Calculated properties

formula & space group & system & theory & remark & result \\
\hline
dimerized Si(100)-(2×1) with one terminal Si-F bond per dimer atom & - & etch step (*O)(*Si)(*SiF)SiF + HF(g) → (*O)(*Si)SiF2 + *SiHF (HF breaking the Si-Si dimer bond; O inserted in one of its back bonds), 1.18 nm² surface cell & RPBE//r²SCAN+rVV10 & not checked against measurements & adsorption energy of the pre-reaction complex (negative if exothermic) 0.02 eV; E(product) − E(separated reactants) -1.28 eV \\
surface step AlH$_2$(N(CH$_3$)$_2$)* → AlH$_2$* + N(CH$_3$)$_2$* on the Al/Ir-terminated IrAl(110) surface & - & - & harmonic transition-state theory on optB88-vdW//rev-vdW-DF2 & the same calculation in rev-vdW-DF2 missed its lab check on barriers; a bond is so stretched that an adsorbate may be little more than its pieces & 200 °C forward rate constant, log10(k/s⁻¹) 1.7; 300 °C forward rate constant, log10(k/s⁻¹) 3.3; 400 °C forward rate constant, log10(k/s⁻¹) 4.5; log10 k$_b$ (s⁻¹ per site, unit coverages) at 300 °C 10.2 \\
a-InGaZnO$_4$ (cooling rate 270 K/ps) & - & O atom (bonded to 2 In and 1 Zn at 1.99 to 2.10 Å), quenched, defect-free, sample ID 6 & r²SCAN with semicore states & such values missed their lab check; a learned potential made the glass & electric quadrupole coupling constant C_Q of the O-17 nucleus 3.60 MHz \\
3C-carborundum & F-43m & Ca-for-Si substitution (Ca$_{\mathrm{Si}}$), -1 charge state with 1 unpaired e⁻ & PBEsol & from a small supercell, whose images affect the defect strongly; sensitive to a small gap between the defect's levels & on-site force constant of Ca along the softest direction 13.5 eV/Å²; on-site IFC of Ca (intermediate axis) 13.9 eV/Å²; maximum principal value of the onsite force-constant tensor Φ$_{ii}$ of the calcium atom 16.4 eV/Å² \\
cubic molybdenum & Im-3m & Rh_Mo at the 71° mixed 1/2⟨111⟩ dislocation, b = 1/2⟨111⟩, ξ ∥ ⟨111⟩, (110) glide plane, defect repeated periodically every 8.1 Å along the line & PBEsol & - & nearest-neighbor distance of Rh in the bulk 2.74 Å; net charge on the rhodium atom from Löwdin population analysis, in the bulk 0.17 e \\
the gas-phase reaction NH3 + Si(OH)3(Si(OH)3) → SiH(OH)3 + Si(OH)3(NH2) & - & second reactant: a molecular model of an oxygen vacancy, which is an Si-Si bond; surface modeled: silica & transition-state theory with Eckart tunneling on r²SCAN-D4//ωB97X-D3(BJ) & not checked against measurements; another of the model's groups binds in the highest saddle, which may lie too low; one step's saddle wasn't found in DFT & common logarithm of the high-pressure limiting rate coefficient in cm³ molecule⁻¹ s⁻¹ at 100 °C -26.1; common logarithm of the high-pressure limiting rate coefficient in cm³ molecule⁻¹ s⁻¹ at 200 °C -23.6; common logarithm of the high-pressure limiting rate coefficient in cm³ molecule⁻¹ s⁻¹ at 300 °C -22.0; common logarithm of the high-pressure limiting rate coefficient in cm³ molecule⁻¹ s⁻¹ at 400 °C -20.8 \\
β-trisilicon tetranitride & - & Mn-for-Si substitution (Mn$_{\mathrm{Si}}$), charge 0, spin 3/2, about Cs symmetry, nucleus: N with 2 Si at 1.69 to 1.72 Å and 1 Mn at 1.85 Å, 1.85 Å from the atom with the most spin, mean of 2 alike & PBEsol on HSE06 geometries & - & ¹⁴N isotropic hyperfine coupling constant 1.71 MHz; ¹⁴N anisotropic hyperfine constant b (A∥ = a + 2b) 0.80 MHz; quadrupolar coupling constant C$_Q$ for nitrogen-14 -0.93 MHz; Voronoi atomic spin population ρ 0.102 electrons \\
Si$_3$N$_4$/Al$_{0.25}$Ga$_{0.75}$N structure with polar interfaces & - & N atom (bonded to 1 H at 1.04 Å, 2 Si at 1.78 to 1.89 Å and 1 Ga at 2.19 Å; 3.2 Å from the defect's centre; 1.5 Å into the amorphous Si3N4 from the interface at the metal face (0001) of Al0.25Ga0.75N) at interstitial H (charge +1; 1.5 Å into the amorphous Si3N4 from the interface at the metal face (0001) of Al0.25Ga0.75N) in a stack & r²SCAN ΔSCF on HSE06 geometries & atoms' shifts narrowly missed their lab check; one small model of the interface & N 1s core-level shift relative to the same atom in the defect-free structure 0.35 eV \\
Si-Si scission by HF(aq) (Si model cluster: Si(SiH$_3$)F$_2$-SiH$_3$) & - & 6 extra explicit H2O, [etchant] = 1 M, associative pathway & ωB97M-V/SMD//B3LYP-D4 & this method missed its lab check; the change with temperature is unreliable; B3LYP-D4 and ωB97M-V disagree, so the saddle may be misplaced & Gibbs free energy of activation ΔG‡ at 80 °C for the greatest climb from the reactants or any previously reached minimum 84.1 kJ mol⁻¹; common logarithm of the transition-state theory (TST) rate per bond per second in 1 molar etchant at 80 °C 0.4 \\
SiHCl$_3$ on an unpassivated Ge(100) wafer surface, p(2×2) with buckled dimers & - & coverage 0.78 per nm², reacted: split into SiHCl2 (on Ge) and Cl (on Ge), 1 Si-Cl bond opened & rev-vdW-DF2//r²SCAN+rVV10 & the same calculation in r2SCAN+rVV10 missed its lab check; other products may be lower & reactive adsorption energy from the gas (negative if exothermic) -1.37 eV \\
Al,Ti-codoped t-Hf$_{0.5}$Zr$_{0.5}$O$_2$ (P42/nmc) with 12.5% Al and 6.25% Ti on the cation sublattice and 3.12% of O sites vacant for charge compensation & - & fully relaxed, single Hf$_{13}$Zr$_{13}$Al$_4$Ti$_2$O$_{62}$ SQS & r²SCAN+rVV10 & - & effective coordination of Ti atoms 4.7; mean bond distance of Ti to its bonded neighbours 1.908 Å; effective coordination of O atoms 3.0; mean bond distance of O to its bonded neighbours 2.062 Å \\
the reaction Rh(acac)(cod)* → Rh(CH3C(O)CHC(CH2)O)(cod)* + H* on Rh(111) precovered with 2.5 CH3 per nm² & - & 1.57 nm² cell, acac: acetylacetonate, cod: 1,5-cyclooctadiene & harmonic transition-state theory on rev-vdW-DF2 & this method missed its lab check on clean surfaces' barriers; the search may have missed a lower arrangement of the layer; any barrier to entering the layer is left out; may be too fast, as any rise to the separated fragments isn't counted & log10 of the reactive sticking coefficient at 300 °C, neglecting site blocking by the layer 0.0 \\
interstitial Hf near the monoclinic HfO$_2$(001)/amorphous SiO$_2$ interface & - & host a-SiO$_2$, depth from interface 2: 1.1 Å, bonded neighbors: 5 O at q = +4, 6 O at q = -2 & TASK & one site in one model; includes a wider rearrangement of the stack; the defect moves or rebonds away from this site; the same calculation in HSE06 missed its lab check & Fermi level above the monoclinic HfO$_2$ VBM at which charge states +2 and 0 have equal formation energy 3.75 eV; Fermi level above the monoclinic HfO$_2$ VBM at which charge states 0 and -2 have equal formation energy 5.39 eV \\
aqueous equilibrium [SbCl3(H2O)] + Cl⁻ ⇌ [SbCl4(H2O)]⁻ & - & - & PBE0-D3(BJ)/SMD//B3LYP-D4 with 12 explicit outer waters & the same calculation in ωB97M-V/SMD missed its lab check; the method's mean absolute error on like measurements is 2.2 log units & log K for binding at 25 °C 0.2 \\
aqueous [FeCl3(H2O)2]⁻ & - & trigonal bipyramidal, quintet & ωB97M-V/SMD//B3LYP-D4 with no outer waters & - & energy of the highest occupied molecular orbital -8.359 eV; energy of the lowest unoccupied molecular orbital (which may be diffuse) 0.637 eV; solvation energy from a continuum solvent model -242.3 kJ mol⁻¹; magnitude of the dipole moment with the center of mass as origin 3.77 D \\
non-crystalline GeS$_2$ & - & one H2 molecule, most favorable site in one cell, center to nearest glass atom 3.26 Å before insertion, shortest contact after insertion 3.18 Å for H–S & r²SCAN+rVV10 & not checked against measurements; a learned potential made the glass & insertion energy (from the gas phase, negative when bound) -0.10 eV; ZPE correction to E$_{sol}$ 0.05 eV \\